When recoil-free γ-ray resonance absorption by antimony-121 in BaGa2Sb2 (R-3m) is calculated with r²SCAN+rVV10, the isomer shift (IS) at the Sb site relative to InSb is 0.71 mm/s, the quadrupole coupling eQV_zz at the Sb site is 7.13 mm/s, the electric field gradient V_zz at Sb is -16.3 ×10²¹ V/m² and the Sb-site field-gradient asymmetry parameter is 0.00. When AgCuPtO4 (Imma) is calculated with r²SCAN+U, the number of 2p electrons per oxygen atom in filled states is 4.9 and the occupied O 2p band centre relative to E_F is -4.01 eV. When Ba2InPuO6 (I4/m) is calculated with r²SCAN+U, the magnitude of the In quadrupole coupling constant is 10.5 MHz and the frequency of the uppermost In NQR line is 1.75 MHz. We ran r2SCAN on TiRh6Zn5 (Cmmm) and found that its electric field gradient V_zz at Ti is -0.19 ×10²¹ V/m², its Ti-site field-gradient asymmetry parameter is 0.05, its magnitude of the Ti quadrupole coupling constant is 1.15 MHz and its frequency of the uppermost Ti NQR line is 0.247 MHz. We ran r2SCAN on hafnium diantimonide (P4/nmm) and found that its wavelength of the dip in R(λ) is 410 nm and its reflectivity at the dip is 48 %. When Ca2Co (C2/m) is calculated with r²SCAN+rVV10, the worst-axis ρ_0λ is 57.0 ×10⁻¹⁶ Ω m². When Tm2Ni2Al (Immm) is calculated with r2SCAN, the absorption cross section per particle volume (C_abs/V) for a small sphere immersed in water, 400 to 700 nm is 19 μm²/μm³ and the absorption cross section per particle volume (C_abs/V) for a small sphere immersed in water, 700 to 1350 nm is 5.5 μm²/μm³. We ran r²SCAN+rVV10 on BaLaInS4 (P21/m) and found that its average net Bader charge per Ba atom is 1.53 e, its average net Bader charge per La atom is 1.94 e, its average net Bader charge per In atom is 1.24 e and its average net Bader charge per S atom is -1.18 e. When K2Pb2US6 (C2/m) is calculated with HSE06, the computed energy gap is 2.0 eV. We ran r2SCAN on Y2ScCuAl3Ge2 (Amm2) and found that its modulus of rigidity (G) is 58.7 GPa, its E is 145 GPa, its Poisson's coefficient ν is 0.24, its volumetric mass density is 5.03 g/cc, its bulk modulus (K) is 92.0 GPa and its universal anisotropy index (5G_V/G_R + K_V/K_R − 6) is 0.55. We ran r2SCAN on La2PdAu3Sn4 (P-4m2) and found that its absorption cross section per particle volume (C_abs/V) for a small sphere immersed in water, 400 to 700 nm is 17 μm²/μm³ and its absorption cross section per particle volume (C_abs/V) for a small sphere immersed in water, 700 to 1350 nm is 6.2 μm²/μm³. We ran r2SCAN on LaAuZnP2 (P3m1) and found that its electric field gradient V_zz at La is 1.40 ×10²¹ V/m², its La-site field-gradient asymmetry parameter is 0.00, its magnitude of the La quadrupole coupling constant is 6.99 MHz, its frequency of the uppermost La NQR line is 1.50 MHz, its electric field gradient V_zz at Zn is -0.87 ×10²¹ V/m² and its Zn-site field-gradient asymmetry parameter is 0.00.